crystal, system, theory, remark, result
clean Cu(111) surface, "reaction CoCp(CO)2 → C7H4CoO2* + H* (by C-H scission; CoCp(CO)2 = dicarbonyl(cyclopentadienyl)cobalt), 0.88 nm² cell, gas at 10 Pa", transition-state theory on optB88-vdW//r2SCAN+rVV10, r2SCAN+rVV10 missed its lab check on sticking probabilities; a structure isn't fully relaxed; assumes that the H is carried off, "log10 of the net rate per site in s⁻¹, ignoring competing reactions (150 °C) -4.5; log10 of the net rate per site in s⁻¹, ignoring competing reactions (250 °C) -3.8; log10 of the net rate per site in s⁻¹, ignoring competing reactions (350 °C) -3.2; log10 of the net rate per site in s⁻¹, ignoring competing reactions (450 °C) -2.8"
bare TiN(100) slab, "reaction [C4H7O]* + Mo(CO)6 → [C4H7O]Mo(CO)5* + CO at a full inhibitor layer of butanal (bound by butanal → C4H7O* + ½ H2; 5.6 per nm²), 1.78 nm² cell, gas at 10 Pa", transition-state theory on rev-vdW-DF2//r2SCAN+rVV10, not checked against measurements; an unconfirmed saddle; with estimated vibrations, Arrhenius activation energy of the reaction from the adsorbed state (250 °C) 2.81 eV; log10 of the rate constant of the reaction from the adsorbed state in s⁻¹ (250 °C) -16.4; log10 of the reverse rate constant in s⁻¹ (250 °C) 8.8; log10 of the reaction probability per collision (250 °C) -29.7